| compound | symmetry | case | theory | remark | result |
|---|---|---|---|---|---|
| BaSr3Pd | Pm-3m | neutral Pd vacancy, 35-atom supercell, elemental reference states | HSE06 | doubtful: it includes the strain energy of another functional's geometry | defect formation energy 1.40 eV |
| La3N2S (11-20) surface | P-3m1 | thickness t = 3.8 Å | optB88-vdW | doubtful: it includes the strain energy of another functional's geometry | surface energy 0.99 J/m2 |
| Fe2PtPdNi2 | P4/mmm | - | HSE06 | - | net moment 1.53 μB/atom |
| FrCrSe2 | R3m | - | r2SCAN | - | energy of formation -1.00 eV/atom |
| strontium iron niobate | P2_1/c | - | r2SCAN+rVV10 | not the ground state | energy of formation -2.93 eV/atom |
| MnNi3Se6 | R-3 | - | HSE06 | doubtful | calculated band gap 0.00 eV |
| Hf2Ta2V3C7 | R-3m | - | BLYP | - | density of states within about 0.4 eV of the Fermi level 0.438 states/eV per atom |
| Mn2CoO6 | - | two-dimensional crystal | r2SCAN | - | electron affinity 7.66 eV |
| Ti2Ru3Al | P4/mmm | - | PBEsol | - | volume 13.8 Å³/atom |
| Sr2CaLaIr | P4/mmm | - | PBEsol | - | density of states within about 0.4 eV of the Fermi level 0.771 states/eV per atom |
| Ca2CdAsBi | Cmc2_1 | - | LDA | doubtful: it includes the strain energy of another functional's geometry | energy of formation -0.86 eV/atom |
| InGa3Al2N6 | P2 | neutral Ga vacancy (site 2 of 2), simulation box of 24 atoms | r2SCAN+D3(BJ) | - | net spin moment of the cell 3 μB; largest spin moment on one atom 0.531 μB |
| La2GaAl5 | Amm2 | (010) surface, 6.6 Å film | r2SCAN | - | mean distance to the nearest neighbour 2.810 Å; distance between the film's outermost nuclei 5.914 Å; shortest distance between two atoms 2.684 Å |
| Sc4O5 (001) surface | I4/m | thickness t = 4.3 Å | r2SCAN | - | ionization energy 2.70 eV |
| LaFeCN (100) surface | P4/nmm | thickness t = 5.4 Å | BLYP | doubtful | work function 2.19 eV |
| spinel GeCu2O4 | - | substitutional Ga impurity at the Ge site, substituted fraction x = 1/4 | PBEsol | doubtful: it relaxed to a cell whose proportions differ from the given one's by over 8% | substitution energy 0.26 eV |
| ZnSnAsSb | Cc | substitutional Pb impurity at the Sn site, substituted fraction x = 1/8 | HISS | - | calculated widest gap near the Fermi level 0.657 eV; calculated gap between filled and empty levels 0.657 eV |
| VWN2 | P3m1 | substitutional Mn impurity at the vanadium site (site 3 of 3), substituted fraction x = 1/12 | MACE-MPA-0 (machine-learned potential) | - | substitution energy 1.32 eV |
| Zr2Mo2C3 (11-20) surface | R3m | thickness t = 6.3 Å | PBEsol | - | work function 3.47 eV |
| CuGe2P3 | Imm2 | neutral P interstitial, 30-atom supercell, elemental reference states | BEEF-vdW | doubtful: it includes the strain energy of another functional's geometry | defect formation energy 3.26 eV |
| strontium trisulfide (010) surface | Aea2 | thickness t = 4.0 Å | HSE06 | - | electron affinity 2.66 eV |
| Nb8RhCo2Sb4 | I-42m | neutral Co vacancy, 30-atom supercell, elemental reference states | HSE06 | doubtful: it includes the strain energy of another functional's geometry | defect formation energy 1.92 eV |
| BaMg2Au2 | I4/mmm | substitutional Ni impurity at the Au site, substituted fraction x = 1/10 | PBEsol | - | density of states within about 0.4 eV of the Fermi level 0.520 states/eV per atom |
| La2PbSnO6 | R3 | substitutional P impurity at the O site (3-fold site), substituted fraction x = 1/24 | HSE06 | doubtful: the cell isn't fully relaxed | substitution energy 4.80 eV |